Computed values

With GW (G0W0 from HSE06), we obtain for Cs2KRhF6 (Fm-3m) a computed largest E_g near the Fermi energy of 7.036 eV and a computed energy gap between occupied and unoccupied states of 7.036 eV. Calculations on a neutral Mn vacancy in MgMnSi (P4/nmm) (24-atom cell, from the pure elements) with DFT (LDA) (remark: doubtful: it includes the strain energy of another functional's geometry) yield a formation enthalpy of 1.61 eV. With DFT-r2SCAN, we obtain for a neutral Hf vacancy (3-fold site) in Hf3AlC2 MAX phase (P63/mmc) (36-atom cell, from the pure elements) a formation enthalpy of 5.58 eV. With HSE03, we obtain for TaRh2Al(110) surface (P4/mmm) (6.1 Å thick film) (remark: doubtful: it includes the strain energy of another functional's geometry) a surface energy per unit area of 2.54 J m-2. Calculations on the (001) surface of LaZnGa3 (P21/m) (11.4 Å film) with DFT-PBEsol yield a work function of 4.50 eV. With DFT-PBEsol, we obtain for TaNbGe4 (C2/m) a computed electronic band gap of 0.00 eV. Calculations on TiCo2Ga3 (Cmcm) with DFT-HSE06 yield an E_form of -0.13 eV/atom. Calculations on CsCl-type RhIn with DFT-r2SCAN yield an electronic density of states near the Fermi level (within about 0.4 eV) of 0.486 states/eV per atom. Calculations on Zr3Cr2N5(100) surface (C2/m) (8.8 Å thick film) with DFT-PBEsol yield a surface energy per unit area of 2.25 J m-2. With r²SCAN+D3(BJ), we obtain for Cs2MoOBr5 (I4mm) a conduction-band effective mass of 1.87 mₑ. With DFT-PBEsol, we obtain for N_O (site 1 of 2) in Sr3IrO6 (R-3) (substituted fraction x = 1/24) (remark: not the ground state) a total spin magnetic moment of the cell of 9 μB and a largest on-site spin moment of 1.275 μB. Calculations on RbKN6 (I422) with WC yield an E_form of -0.18 eV/atom.